Calculated properties

| Formula | Space group | Case | Functional | Remark | Result |
|---|---|---|---|---|---|
| Al2PBi | #122 | - | r2SCAN | - | orientationally averaged effective hole mass (harmonic average) 0.255 mₑ; VRH shear modulus G 37.74 GPa; Young's modulus (Voigt–Reuss–Hill average) 94.80 GPa; elastic stiffness constant C11 99.76 GPa; elastic stiffness constant C12 45.97 GPa; elastic stiffness constant C13 48.46 GPa |
| RaFAt | #129 | - | PBEsol | doubtful | orientationally averaged effective hole mass (harmonic average) 0.624 mₑ |
| MgHgS2 | #8 | - | WC | doubtful | orientationally averaged effective hole mass (harmonic average) 1.179 mₑ |
| HgTeCl | #2 | 2D sheet, 3 layers thick | mBEEF | - | orientationally averaged effective hole mass (harmonic average) 0.247 mₑ |
| Cs2Pb2STe2 | #12 | - | r2SCAN+SOC | doubtful | orientationally averaged effective hole mass (harmonic average) 1.228 mₑ |
| Cs2Cu2Cd2Se3S | #8 | - | r2SCAN+rVV10 | - | orientationally averaged effective hole mass (harmonic average) 1.255 mₑ |
| RbSc5Se8 | #12 | - | LDA | - | orientationally averaged effective hole mass (harmonic average) 0.325 mₑ |
| Pb7S2Se2Te3 | #2 | - | HISS+SOC | doubtful: the gap is so narrow that the bands may be inverted | orientationally averaged effective hole mass (harmonic average) 0.051 mₑ |
| GaAl3As2SbP | Pm | - | r2SCAN | doubtful | orientationally averaged effective hole mass (harmonic average) 0.349 mₑ |
| LiCuIn4P2S4 | Pmn21 | - | PBEsol | doubtful: the gap is so narrow that the bands may be inverted | orientationally averaged effective hole mass (harmonic average) 0.246 mₑ |
| Na5HF4 | #12 | - | PBEsol | doubtful | orientationally averaged effective hole mass (harmonic average) 2.937 mₑ |
| Sn2TeSeO10 | #5 | - | r2SCAN | doubtful | orientationally averaged effective hole mass (harmonic average) 2.826 mₑ |
| ZnAlGaSiAs4 | #82 | - | TASK | - | orientationally averaged effective hole mass (harmonic average) 0.269 mₑ |
| BaCdOPo | #186 | - | r2SCAN | - | orientationally averaged effective hole mass (harmonic average) 0.260 mₑ |
| CsYSnCl6 | #149 | - | HSE12s | doubtful | orientationally averaged effective hole mass (harmonic average) 6.691 mₑ |
| In4SiGeS10 | #1 | - | PBEsol | - | orientationally averaged effective hole mass (harmonic average) 0.706 mₑ; mixing enthalpy with respect to P1 In2GeS5 and P1 In2SiS5 0.065 meV/atom |
| Mg2Cd2STe3 | #8 | - | r2SCAN+D4 | - | orientationally averaged effective hole mass (harmonic average) 0.382 mₑ |
| SrCaScAgTe4 | #10 | - | r2SCAN | - | orientationally averaged effective hole mass (harmonic average) 0.435 mₑ; VRH shear modulus G 21.64 GPa; Young's modulus (Voigt–Reuss–Hill average) 56.05 GPa; Poisson's ratio νH in the Hill approximation 0.295; vL (polycrystal) 3.735 km s⁻¹; polycrystalline transverse sound velocity 2.014 km s⁻¹ |
| Lu6In2S11O | #1 | - | PBEsol | - | orientationally averaged effective hole mass (harmonic average) 1.804 mₑ; mixing enthalpy with respect to R-3 Lu3InO6 and R-3 Lu3InS6 30.99 meV/atom |
| Al2B4N5P | #146 | - | TASK | - | orientationally averaged effective hole mass (harmonic average) 1.277 mₑ |
| FrCrSe2 | #160 | - | r2SCAN | - | orientationally averaged effective hole mass (harmonic average) 0.612 mₑ; largest atomic spin magnetic moment 3.245 μB |
| BiSbIn2O6 | #146 | - | PBEsol | - | orientationally averaged effective hole mass (harmonic average) 1.997 mₑ; mixing enthalpy with respect to R3c BiInO3 and R3c SbInO3 8.950 meV/atom |
| AsNO | #9 | - | vdW-DF2 | - | orientationally averaged effective hole mass (harmonic average) 2.117 mₑ |
| SnGe4STe4 | #8 | - | PBEsol | - | orientationally averaged effective hole mass (harmonic average) 0.056 mₑ |
| AgZn2AlS4 | #121 | - | r2SCAN | - | orientationally averaged effective hole mass (harmonic average) 0.720 mₑ; VRH shear modulus G 28.54 GPa; Young's modulus (Voigt–Reuss–Hill average) 76.08 GPa; elastic stiffness constant C11 99.96 GPa; elastic stiffness constant C12 63.24 GPa; elastic stiffness constant C13 64.75 GPa |
| HfZr3S8 | #10 | 2D sheet, 1-layer | GLLB-SC | - | orientationally averaged effective hole mass (harmonic average) 0.317 mₑ |
| AgP2BiSe6 | R-3 | sheet, 1 layer | LDA | doubtful | orientationally averaged effective hole mass (harmonic average) 0.919 mₑ |
| Na3AgAu2C6 | #12 | - | MS-PBEl | - | orientationally averaged effective hole mass (harmonic average) 0.988 mₑ; mixing enthalpy with respect to P4/mmm NaAgC2 and P4/mmm NaAuC2 -2.334 meV/atom |
| Ga2TeSe | #186 | 2D sheet, 3 layers thick | HLE16 | - | orientationally averaged effective hole mass (harmonic average) 3.013 mₑ |
| Ag2TeI6 | #148 | - | HSE06+D3 | doubtful | orientationally averaged effective hole mass (harmonic average) 0.765 mₑ |
| CsPbIBr2 | #36 | - | r2SCAN | - | orientationally averaged effective hole mass (harmonic average) 0.826 mₑ; VRH shear modulus G 6.74 GPa; Young's modulus (Voigt–Reuss–Hill average) 17.76 GPa; mixing enthalpy with respect to Cmcm CsPbI3 and Cmcm CsPbBr3 4.384 meV/atom; Poisson's ratio νH in the Hill approximation 0.318; vL (polycrystal) 2.252 km s⁻¹ |
| Ga4AlP4Sb | Cm | - | r2SCAN | doubtful | orientationally averaged effective hole mass (harmonic average) 0.297 mₑ |